DFT results

*HCOOH → *HCOO + *H on PF3*-precovered Rh(111), 3.0 PF3* nm⁻², supercell area of 1.01 nm²; optB88-vdW//rev-vdW-DF2 (remark: the same calculation in rev-vdW-DF2 missed its lab check on clean surfaces' barriers); forward activation barrier from the adsorbed reactant 0.46 eV; reverse reaction barrier with respect to separately adsorbed products 1.03 eV
reaction MoH2(EtCp)2* → MoH(EtCp)2* + H* on Mo(110) precovered with 9.1 O per nm², supercell area of 1.75 nm²; RPBE//rev-vdW-DF2 (remark: an adsorbate's ring lies on the surface, and has nearly left its metal); forward activation barrier from the adsorbed reactant 0.33 eV
reaction Ru(CH2CHCHCH2)(PhEt)* → Ru(CH2CHCCH2)(PhEt)* + H* on Ru(10-15) precovered with 5.9 CO per nm², 1.69 nm² cell, PhEt: ethylbenzene; optB88-vdW//rev-vdW-DF2 (remark: the same calculation in rev-vdW-DF2 missed its lab check on clean surfaces' barriers; an adsorbed state may be short-lived); forward activation barrier from the adsorbed reactant 0.74 eV
reaction AlH3(N(CH3)3)* → AlH3* + N(CH3)3* on Ir(111) precovered with 3.1 acac per nm², 1.61 nm² cell, acac: acetylacetonate; rev-vdW-DF2 (remark: this method missed its lab check on clean surfaces' barriers; a bond is so stretched that an adsorbate may be little more than its pieces; the layer rearranges into a higher form than its reference, and a lower one may exist; an adsorbed state may be short-lived; it may split as it lands; the layer has a lower arrangement that the search missed; the barrier may be far too high, as the path may not begin at the reactant's lowest pose; the search may have missed a lower arrangement of the layer; only an estimate, as no saddle converged); forward activation barrier from the adsorbed reactant 1.56 eV